tetragonal MgF2 (100) deposited on tetragonal GeO2 (100), coincidence cell 3
functional: r²SCAN+rVV10 with HSE06 band edges
valence offset (film less substrate): -2.17 eV
conduction offset (film less substrate): 3.72 eV

junction between β-Al0.25In0.25Ga1.5O3 and β-Al1.5In0.25Ga0.25O3, strained to β-Al1.5In0.25Ga0.25O3 (010)
functional: a dielectric-dependent hybrid + spin-orbit coupling
remark: this method failed a lab check: barrier for holes
hole barrier from the first layer into the second: 0.262 eV

junction between AlN and Al0.625Ga0.375N, strained to AlN (0001)
functional: HSE06 + spin-orbit coupling
electron barrier from the first layer into the second: -0.644 eV
calculated first layer's gap: 5.64 eV
calculated second layer's gap: 4.69 eV

BiMgZnInO6 (R3, rhombohedral)
functional: HSE06
calculated band gap: 2.16 eV

Th2Zr2Ir (103) (I4/mmm, tetragonal)
functional: r²SCAN
work function: 3.22 eV

Fm-3m RbCl(110) on Immm CsS(011)
functional: r²SCAN+rVV10 with HSE06 band edges
valence offset (film less substrate): -3.33 eV
conduction offset (film less substrate): 0.258 eV

C2/c NdNbO4(010) on C2/c LaNbO4(010)
functional: r²SCAN+rVV10
work of separation: 1.88 J/m²
shortest distance across: 2.46 Å
interface dipole: 0.113 eV

SiO2 (211) (Pn-3m, cubic)
functional: r²SCAN
surface energy: 1.31 J/m²
measured: SiO2 (amorphous): mean surface energy 0.27 J/m² (surface enthalpy)

Fm-3m Cu(111) on P41212 SiO2(101), fit 2
functional: r²SCAN+rVV10 with HSE06 band edges
remark: this method failed a lab check: a barrier's change between two metals on one substrate
electron barrier: 3.23 eV
hole barrier: 4.33 eV
measured: Cu on SiO2 (amorphous): Schottky barrier for electrons 3.8 eV (film, SiO2 electron affinity taken as 0.9 eV, C-V)

Mo2Be3B2 (C2/m, monoclinic)
functional: r²SCAN
net moment: 0.00 μB per atom

cubic NaCl (110)/perovskite KMgH3 (110) interface, coincidence cell 3
functional: r²SCAN+rVV10
work of separation: 0.660 J/m²
shortest distance across: 2.00 Å
interface dipole: -0.889 eV

orthorhombic Sb2Se3 (100) deposited on orthorhombic Sb2S3 (100)
functional: r²SCAN+rVV10 with HSE06 band edges
valence offset (film less substrate): 0.245 eV
conduction offset (film less substrate): -0.199 eV

tetragonal SnO2 (100) deposited on rhombohedral Y6WO12 (01-12)
functional: r²SCAN+rVV10 with HSE06 band edges
valence offset (film less substrate): -1.34 eV
conduction offset (film less substrate): -2.91 eV

film of amorphous Si0.7La0.3O1.13N0.48 on 4H-SiC
functional: r²SCAN with hybrid band edges
remark: a learned potential made the glass; this method failed a lab check: barrier for electrons
electron barrier: 2.02 eV

Pnnm CuSe2(010) on Pnma MoO3(100)
functional: r²SCAN+rVV10
remark: this method failed a lab check: work of separation
work of separation: 0.280 J/m²

bilayer VNi2Te3
functional: r²SCAN+rVV10
normal stiffness: 54.2 GPa/nm
shear stiffness: 15.9 GPa/nm
gap between the layers' outermost nuclei: 3.16 Å

R-3c TeO3(0001) on P63/mmc WS2(0001)
functional: r²SCAN+rVV10 with HSE06 band edges
valence offset (film less substrate): -3.05 eV
conduction offset (film less substrate): -1.40 eV

AuCo on amorphous HfO2
functional: r²SCAN with HSE06 band edges
remark: a learned potential made the glass; doubtful
hole barrier: 3.23 eV

antifluorite Na2Te (110) deposited on sillenite Bi12GeO20 (110)
functional: r²SCAN+rVV10 with HSE06 band edges
valence offset (film less substrate): 0.859 eV
conduction offset (film less substrate): 0.207 eV

cubic Li2Te (111) deposited on cubic CdTe (111)A, coincidence cell 3
functional: r²SCAN+rVV10 with HSE06 band edges
valence offset (film less substrate): -0.618 eV
conduction offset (film less substrate): 1.01 eV

cation-ordered rock-salt Li3NbO4 (100)/monoclinic Li3TaO4 (001) interface
functional: r²SCAN+rVV10
work of separation: 1.90 J/m²
shortest distance across: 1.94 Å
interface dipole: -0.458 eV

monolayer InSe on Bi(01-12)
functional: r²SCAN+rVV10
unrelaxed work of separation: 0.284 J/m²
spacing: 3.56 Å
work function of the contact: 4.11 eV
change of vacuum level on adding the sheet: 0.138 eV

Fm-3m Ag(100) on P-3m1 La2O2S(0001)
functional: r²SCAN+rVV10 with HSE06 band edges
remark: this method failed a lab check: a barrier's change between two metals on one substrate
electron barrier: 1.81 eV
hole barrier: 2.27 eV

film of Mo (110) on ZrSiO4 (101) (zircon structure)
functional: r²SCAN+rVV10
remark: this method failed a lab check: a work of adhesion's change between two substrates
work of separation: 1.74 J/m²
work of adhesion (at most twice the metal's surface energy): 1.74 J/m²
contact angle: 119 degrees